Calculated properties

[DFT-LDA] YAg₂ [I4/mmm, #139], Ta replacing Y, sublattice concentration 1/9: lattice parameter a = 3.609 Å, length of lattice vector c = 8.930 Å, average bond length at the dopant site (10 nearest neighbors) = 2.877 Å, relative change in volume per atom = -2.020 %
[r²SCAN] Pb₃S₂Se [I4/mmm, #139], Bi replacing Se, sublattice concentration 1/5: lattice parameter a = 4.285 Å, length of lattice vector c = 18.25 Å, average bond length at the dopant site (6 nearest neighbors) = 3.125 Å, relative change in volume per atom = 1.100 %
[GGA-PBE] In₃Ga₅Sb₈ [Pm, #6], Al replacing Ga (site 4 of 5), sublattice concentration 1/10: lattice parameter a = 7.835 Å, b lattice parameter = 4.504 Å, length of lattice vector c = 14.94 Å, average bond length at the dopant site (4 nearest neighbors) = 2.745 Å, relative change in volume per atom = -0.002 %
[r²SCAN] Si4Ge3Sn [P3m1]: lattice parameter a = 3.986 Å, length of lattice vector c = 13.18 Å
[DFT-LDA] In₃GaN₄ [Pm, #6]: lattice parameter a = 5.543 Å, b lattice parameter = 3.409 Å, length of lattice vector c = 5.939 Å
[GGA-PBEsol] rocksalt AgCl [Fm3̄m, #225]: lattice parameter a = 5.448 Å; vs measured: a = 5.55 Å (cubic)
[DFT-LDA] InGa2Al2As5 [R3m]: lattice parameter a = 4.036 Å, length of lattice vector c = 49.55 Å
[r²SCAN] Ge5Si3 [P3m1]: lattice parameter a = 3.936 Å, length of lattice vector c = 25.85 Å
[GGA-PBEsol] ScCuSi [P31m, #157], Hf replacing Sc, sublattice concentration 1/9: lattice parameter a = 6.323 Å, length of lattice vector c = 3.908 Å, average bond length at the dopant site (15 nearest neighbors) = 2.966 Å, relative change in volume per atom = -0.274 %
[GGA-PBE] WV₃O₈ [Pmmm, #47]: lattice parameter a = 2.865 Å, b lattice parameter = 6.574 Å, length of lattice vector c = 6.665 Å, theoretical density = 6.146 g/cc, average nearest-neighbor distance = 1.945 Å, average distance from V to its 6 nearest neighbors = 1.963 Å
[rev-vdW-DF2] GeSb₂STe₃ [R3m, #160], Bi replacing Sb (next to 6 Te), sublattice concentration 1/8: lattice parameter a = 4.198 Å, average bond length at the dopant site (6 nearest neighbors) = 3.155 Å, relative change in volume per atom = 0.549 %
[GGA-PBEsol] LiH₂N [C2, #5]: lattice parameter a = 6.922 Å, b lattice parameter = 10.22 Å, length of lattice vector c = 4.895 Å
[GGA-PBE] SnSi₂C₃ [Cm, #8], P replacing Si (site 1 of 4), sublattice concentration 1/8: lattice parameter a = 16.92 Å, b lattice parameter = 3.249 Å, length of lattice vector c = 5.679 Å, average bond length at the dopant site (4 nearest neighbors) = 1.881 Å, relative change in volume per atom = -0.683 %
[r²SCAN] HfMoN₂ [P6̄m2, #187], Zr replacing Hf, 25% Zr-doped: lattice parameter a = 2.952 Å, length of lattice vector c = 5.814 Å, average bond length at the dopant site (6 nearest neighbors) = 2.333 Å, relative change in volume per atom = 0.581 %
[r²SCAN] GaAlPAs [R3m, #160], Fe replacing Ga, sublattice concentration 1/7: lattice parameter a = 3.931 Å, length of lattice vector c = 19.30 Å, average bond length at the dopant site (4 nearest neighbors) = 2.392 Å, relative change in volume per atom = -0.128 %
[r²SCAN] Pt3Ni4Ge3Si [P3m1], Sb substituting for Ge (next to 3 Ni and 3 Pt), 11.1% Sb: lattice parameter a = 3.905 Å, length of lattice vector c = 12.08 Å, average bond length at the dopant site (6 nearest neighbors) = 2.644 Å, relative change in volume per atom = 1.960 %
[r²SCAN] Pd2As [P31m], Si substituting for As (site 1 of 2), 1 in 9: lattice parameter a = 6.650 Å, length of lattice vector c = 3.660 Å, average bond length at the dopant site (9 nearest neighbors) = 2.530 Å, relative change in volume per atom = -0.574 %
[PBE+D3(BJ)] nevskite (BiSe) [P-3m1], Cl substituting for Se (site 1 of 3), 1 in 18: lattice parameter a = 4.239 Å, length of lattice vector c = 22.52 Å, average bond length at the dopant site (3 nearest neighbors) = 2.959 Å, relative change in volume per atom = 0.607 %
[GGA-PBE] MgZnO₂ [Pmc2₁, #26]: lattice parameter a = 3.305 Å, b lattice parameter = 5.677 Å, length of lattice vector c = 5.233 Å
[r²SCAN] Co₂NiSi₆ [P3̄m1, #164]: lattice parameter a = 3.760 Å, length of lattice vector c = 9.264 Å
[GGA-PBEsol] HfTa₂Si₆ [C222, #21]: lattice parameter a = 4.826 Å, b lattice parameter = 8.308 Å, length of lattice vector c = 6.647 Å, theoretical density = 8.834 g/cc, average nearest-neighbor distance = 2.590 Å, minimum atomic pair distance r_min = 2.562 Å
[GGA-PBEsol] SiO₂, film, in (0001) orientation,, thickness t ≈ 13 Å: lattice parameter a = 4.950 Å, b lattice parameter = 8.573 Å, average nearest-neighbor distance = 1.600 Å, thickness t measured between outermost atomic centres = 11.81 Å
[GGA-PBEsol] SnGeO₄ [Cmmm, #65]: lattice parameter a = 6.451 Å, b lattice parameter = 6.562 Å, length of lattice vector c = 3.060 Å, theoretical density = 6.547 g/cc, average nearest-neighbor distance = 1.929 Å, average distance from Ge to its 6 nearest neighbors = 1.924 Å
[GGA-PBE] AgCdSb [F4̄3m, #216]: lattice parameter a = 6.684 Å
[DFT-LDA] KCl [Pm3̄m, #221], Cs replacing K, sublattice concentration 1/16: lattice parameter a = 3.653 Å, average bond length at the dopant site (8 nearest neighbors) = 3.259 Å, relative change in volume per atom = 2.295 %
[r²SCAN] CaCN2 [R-3m]: lattice parameter a = 3.682 Å, length of lattice vector c = 14.80 Å; vs measured: a = 3.68, c = 14.88 Å (F5_1 type)
[GGA-PBE] L12 MnPt₃ [Pm3̄m, #221], In replacing Mn, sublattice concentration 1/8: lattice parameter a = 3.942 Å, average bond length at the dopant site (12 nearest neighbors) = 2.835 Å, relative change in volume per atom = 1.209 %
[GGA-PBE] Ge₃SiO₈ [Cmmm, #65]: lattice parameter a = 6.249 Å, b lattice parameter = 6.268 Å, length of lattice vector c = 5.723 Å
[r²SCAN] SrFe₂HfO₆ [R3, #146]: lattice parameter a = 5.380 Å, length of lattice vector c = 14.07 Å
[PBE+D3(BJ)] HfSeTe [P3̄m1, #164]: lattice parameter a = 3.797 Å, length of lattice vector c = 12.71 Å, theoretical density = 8.057 g/cc, average nearest-neighbor distance = 2.735 Å, average spacing between neighboring layers = 6.355 Å
[GGA-PBEsol] rocksalt PbSe [Fm3̄m, #225]: lattice parameter a = 6.109 Å; vs measured: a = 6.117 Å (NaCl type, 300 K)
[GGA-PBEsol] Ru [Fm-3m], Fe substituting for Ru, 1 in 27: lattice parameter a = 3.760 Å, average bond length at the dopant site (12 nearest neighbors) = 2.649 Å, relative change in volume per atom = -0.629 %